Computed values

Calculations on 2H-MoSe2 (P63/mmc) doped on the Se site to N/(N + Se) = 6.25% (2.0×10²¹ cm⁻³) (periodically doped bulk layered solid, neutral dopants, cell held at the pristine r2SCAN+rVV10 size and shape, no spin-orbit interaction) with HSE06 on r2SCAN+rVV10 geometries (remark: not checked against measurements; its carriers are neither clearly free nor bound) yield an energy of the conduction valley at 0.25 of the way from K to H relative to the band edge (undoped host) of 0.172 eV and a depth of the valence valley at K below the valence band edge (undoped host) of 0.274 eV.
Calculations on 2H-WS2 (P63/mmc) doped on the S site to P/(P + S) = 6.25% (2.3×10²¹ cm⁻³) (periodically doped bulk layered solid, neutral dopants, cell held at the pristine r2SCAN+rVV10 size and shape, no spin-orbit interaction) with TASK on r2SCAN+rVV10 geometries (remark: not checked against measurements) yield an energy of the conduction valley at 0.25 of the way from K to H relative to the band edge (undoped host) of 0.022 eV and a change on doping in the energy of the conduction valley at 0.25 of the way from K to H relative to the band edge of 0.034 eV.